Calculated properties

r2SCAN run on Zn2N (R-3m) finished: magnetization M = 0.00 μB per atom
r²SCAN+rVV10 run on InAl2As3 (I-42d) finished: E_form = -0.52 eV per atom